Calculated properties

r2SCAN+rVV10 run on layered hexagonal AlN co-doped with 25 cat% Zn and 25 cat% Zr, held flat, zero pressure, one Al₂₄Zn₁₂Zr₁₂N₄₈ SQS finished: mean atomic charge of Al from Bader analysis = 2.51 e, mean atomic charge of Zn from Bader analysis = 1.12 e, mean atomic charge of Zr from Bader analysis = 2.31 e, mean atomic charge of N from Bader analysis = -2.11 e
rev-vdW-DF2 with spin-orbit coupling run on a 5-layer stack of WS2 in AbA CaC AbA CaC AbA stacking, sites lettered from the bottom, anions in capitals (remark: not checked against measurements) finished: conduction band edge at a fraction 0.53 of the path from Γ to K with respect to the vacuum level above the slab = -4.427 eV, CBM weight on layer 1 from the bottom = 8 %, CBM weight on layer 2 from the bottom = 29 %, CBM weight on layer 3 from the bottom = 26 %, CBM weight on layer 4 from the bottom = 29 %, CBM weight on layer 5 from the bottom = 8 %
transition-state theory with Eckart tunneling on PW6B95-D3(BJ)//ωB97X-D3(BJ) run on homogeneous gas-phase protolytic reaction between MoOCl₄ and N₂H₄ producing MoO(NH₂NH)Cl₃ and HCl (remark: the same calculation in ωB97M-V missed its lab check on rates; overstated, as the saddle lies below the reactants) finished: base-10 logarithm of the limiting high-pressure rate constant k∞ in cm³ molecule⁻¹ s⁻¹ at 100 °C = -11.5, base-10 logarithm of the limiting high-pressure rate constant k∞ in cm³ molecule⁻¹ s⁻¹ at 200 °C = -12.2, base-10 logarithm of the limiting high-pressure rate constant k∞ in cm³ molecule⁻¹ s⁻¹ at 300 °C = -12.6, base-10 logarithm of the limiting high-pressure rate constant k∞ in cm³ molecule⁻¹ s⁻¹ at 400 °C = -12.9
LDA on r2SCAN+rVV10 geometries run on unsupported (0001) nanosheet of 3 cation layers taken from the wurtzite polymorph of AlN (P6_3mc), 2×2 cell, with 1 × (N³⁻ added on the positive face and N³⁻ taken off on the negative face) per 33 Å² cell (remark: not checked against measurements; unsure, as the film's gap is nearly or fully closed in r2SCAN+rVV10) finished: surface energy γ (mean of both faces) = 3.3 J m⁻², energy above the bulk wurtzite phase (P63mc) = 1159.5 meV per cation, vacuum level of the positively polarized surface relative to the negatively polarized surface = -0.18 eV
unimolecular rate theory on ωB97M-V//PBE0-D3(BJ) run on gaseous cyclo[C(CH3)(SiH3)CHCHCHCH], 10 Pa in 100 Pa of N2 (remark: this method missed its lab check on main-group rates; faster routes may be missing) finished: log10 of the upper-bound overall first-order rate of one-step unimolecular decomposition in s⁻¹ at 100 °C = -19.6, log10 of the upper-bound overall first-order rate of one-step unimolecular decomposition in s⁻¹ at 200 °C = -11.4, log10 of the upper-bound overall first-order rate of one-step unimolecular decomposition in s⁻¹ at 300 °C = -6.1, log10 of the upper-bound overall first-order rate of one-step unimolecular decomposition in s⁻¹ at 400 °C = -2.3, temperature for an upper-limit total one-step unimolecular decomposition rate of 0.01 s⁻¹ = 410 °C
transition-state theory on r2SCAN+rVV10 run on a-Si₃N₄ with 4.3 NH₂/nm² and 4.3 NH/nm², reaction Mo(CO)6 → Mo(CO)5* + CO at a full inhibitor layer of trichloro(propyl)silane (bound by Si(nPr)Cl3 + H* → SiC3H7Cl2* + HCl; 2.6 per nm²), less one molecule per cell,, A = 1.16 nm², P = 10 Pa (remark: not checked against measurements; its edge-sharing tetrahedra may be unusually reactive; one patch of a glass that a learned potential made; the slab has a lower form; with estimated vibrations) finished: Arrhenius activation energy referenced to the adsorbed state at 250 °C = 1.86 eV, log10 A (s⁻¹), reaction from the adsorbed state, 250 °C = 12.2, log10 of the first-order rate constant for reaction of the adsorbed species, in s⁻¹, at 250 °C = -5.6, log kb (base 10, backward reaction, s⁻¹) at 250 °C = 6.7, lg of the reactive collision probability at the surface at 250 °C = -18.1
harmonic transition-state theory on r2SCAN+rVV10//rev-vdW-DF2 run on surface decomposition of AlClF* to AlF* + Cl* on the Al termination of Al₃Ta(110) (remark: the same calculation in rev-vdW-DF2 missed its lab check on barriers) finished: base-10 logarithm of the forward reaction rate constant in s⁻¹ at 200 °C = 3.0, base-10 logarithm of the forward reaction rate constant in s⁻¹ at 300 °C = 4.7, base-10 logarithm of the forward reaction rate constant in s⁻¹ at 400 °C = 5.8, log10 kb (s⁻¹ per site, unit coverages) at 300 °C = 10.6
PBEsol run on wurtzite Al0.75Sc0.25N with B on 8.33% of the cation sites, (0001) film at 0% biaxial strain, one quasi-random Al32Sc12B4N48 cell (remark: not checked against measurements) finished: ε⊥^S (static, E ⊥ c) = 10.40, low-frequency dielectric constant for E ∥ c, clamped cell = 13.02